Simulation summary

In3GaO6 in Ia-3, self-trapped hole | r²SCAN | self-trapping energy E$_{ST}$: 0.35 eV | level position above the VBM: 1.05 eV | lattice deformation energy: 0.70 eV
PtI3 in C2/c, self-trapped hole | r²SCAN+rVV10 (remark: no self-trapped carrier was found) | self-trapping energy E$_{ST}$: 0.00 eV
Y3Cu3Sb4 in I-43d, self-trapped hole | r²SCAN (remark: no self-trapped carrier was found) | self-trapping energy E$_{ST}$: 0.00 eV
Mg2HgCdS4 in I-42m, self-trapped hole | r²SCAN | self-trapping energy E$_{ST}$: 0.03 eV | level position above the VBM: 0.89 eV | lattice deformation energy: 0.86 eV
WMoS4 in Cmm2, self-trapped hole | r²SCAN+rVV10 (remark: no self-trapped carrier was found) | self-trapping energy E$_{ST}$: 0.00 eV
ordered Ga$_{0.5}$Al$_{0.5}$N in #156, self-trapped electron | r²SCAN (remark: no self-trapped carrier was found) | self-trapping energy E$_{ST}$: 0.00 eV
Zr$_{3}$Ca$_{2}$O$_{8}$ in #12, self-trapped hole | r²SCAN | self-trapping energy E$_{ST}$: 0.78 eV | level position above the VBM: 2.16 eV | lattice deformation energy: 1.38 eV | hopping energy barrier E$_{hop}$: 0.28 eV
AlMgYSe$_{4}$ in #74, self-trapped electron | r²SCAN+rVV10 (remark: no self-trapped carrier was found) | self-trapping energy E$_{ST}$: 0.00 eV
C$_{10}$H$_{14}$Cu$_{2}$I$_{2}$N$_{4}$Se$_{2}$ in #14, self-trapped electron | r²SCAN+rVV10 | self-trapping energy E$_{ST}$: 0.45 eV | trap level below the conduction band edge: 1.40 eV | lattice deformation energy: 0.95 eV | hopping energy barrier E$_{hop}$: 0.37 eV
CaAlO$_{4}$B in #37, self-trapped electron | r²SCAN (remark: no self-trapped carrier was found) | self-trapping energy E$_{ST}$: 0.00 eV
BaAg2S2 in P-3m1, self-trapped electron | r²SCAN (remark: no self-trapped carrier was found) | self-trapping energy E$_{ST}$: 0.00 eV
ZnYAsO in #129, self-trapped electron | r²SCAN (remark: no self-trapped carrier was found) | self-trapping energy E$_{ST}$: 0.00 eV
barium molybdate (BaMoO$_{4}$) in #11, self-trapped hole | r²SCAN | self-trapping energy E$_{ST}$: 0.77 eV | level position above the VBM: 1.97 eV | lattice deformation energy: 1.20 eV | hopping energy barrier E$_{hop}$: 0.07 eV
TaRhSr$_{2}$O$_{6}$ in #87, self-trapped hole | r²SCAN | self-trapping energy E$_{ST}$: 0.22 eV | level position above the VBM: 0.87 eV | lattice deformation energy: 0.65 eV
monoclinic AlNbO4 in C2/m, self-trapped hole | r²SCAN | self-trapping energy E$_{ST}$: 0.56 eV | level position above the VBM: 1.77 eV | lattice deformation energy: 1.21 eV | hopping energy barrier E$_{hop}$: 0.16 eV
La$_{4}$N$_{2}$Se$_{3}$ in #15, self-trapped hole | r²SCAN+rVV10 | self-trapping energy E$_{ST}$: 0.17 eV | level position above the VBM: 0.46 eV | lattice deformation energy: 0.29 eV